Computed values

When the gas-phase dissociative ionization e⁻ + Zn(NHMe) → Zn⁺ + NHMe + 2 e⁻ is calculated with ωB97M-V//ωB97X-D3(BJ) (remark: not checked against measurements), the E_th (thermochemical, 0 K) is 10.04 eV.
We ran CCSD(T)//ωB97X-D3(BJ) on the gas-phase dissociative electron attachment e⁻ + RuF → Ru + F⁻ (remark: not checked against measurements; includes a large, rough spin-orbit shift; an atom's spin-orbit lowering may be too small) and found that its E_th (thermochemical, 0 K) is 0.92 eV.
When the gas-phase ion-pair formation e⁻ + Ir(acac)(chd) → Ir(chd)⁺ + acac⁻ + e⁻ (acac: acetylacetonato, chd: 1,3-cyclohexadiene) is calculated with PBE0-D3(BJ)//ωB97X-D3(BJ) (remark: not checked against measurements), the E_th (thermochemical, 0 K) is 8.48 eV.
When the gas-phase dissociative electron attachment e⁻ + InMe(NEt2) → InMe⁻ + NEt2 is calculated with r2SCAN-D4//ωB97X-D3(BJ) (remark: not checked against measurements), the E_th (thermochemical, 0 K) is 0.75 eV.
We ran PBE0-D3(BJ)//ωB97X-D3(BJ) on the gas-phase dissociative ionization e⁻ + Y(OMe) → Y + OCH3⁺ (rearranged) + 2 e⁻ (remark: not checked against measurements; an atom's spin-orbit lowering may be too small) and found that its E_th (thermochemical, 0 K) is 12.30 eV.
We ran B2GP-PLYP-D3(BJ)//ωB97X-D3(BJ) on the Cl-loss channel forming TeO⁻ in DEA to gaseous TeOCl (remark: not checked against measurements) and found that its E_th (thermochemical, 0 K) is 0.87 eV.
We ran ωB97M-V//ωB97X-D3(BJ) on the gas-phase electron-impact dissociative ionization PH2Cl + e⁻ → H⁺ + PHCl + 2e⁻ (remark: not checked against measurements) and found that its E_th (thermochemical, 0 K) is 16.73 eV.
When the gas-phase dissociative electron attachment e⁻ + Si(NH2)(NMe2)2 → Si(NH2)(NMe2) + NMe2⁻ is calculated with r2SCAN-D4//ωB97X-D3(BJ) (remark: not checked against measurements), the E_th (thermochemical, 0 K) is 1.48 eV.